First-principles data

Within r²SCAN, Ni5Si3 (space group C2/c) is found to have a spectral width of the hyperbolic regime of 0.00 eV and an interband ε2 averaged over 800–2500 nm of 39.